1. solid Tl(C12H28NP2S2) (C12H28NP2S2 has SMILES CC(C)P(=S)(N=P([S-])(C(C)C)C(C)C)C(C)C), molecular crystal, space group P-1, 2 formula units per primitive cell: r²SCAN-D4//rev-vdW-DF2 (remark: the same calculation in rev-vdW-DF2 missed its lab check on differences between like compounds) static sublimation energy (no vibrations) 139.3 kJ/mol, sublimation enthalpy at 298 K 135.9 kJ/mol, D4 dispersion part of the static sublimation energy 83.2 kJ/mol
2. reaction BiF5(cr) = BiF5(g), chain structure, space group I4/m, 1 formula unit per primitive cell: rev-vdW-DF2 (remark: this method missed its lab check on differences between like compounds; the crystal's bond lengths may be wrong, to judge by measurements; this functional's sublimation energies depend on the pseudopotentials) static sublimation energy (no vibrations) 92.1 kJ/mol, sublimation enthalpy at 298 K 87.3 kJ/mol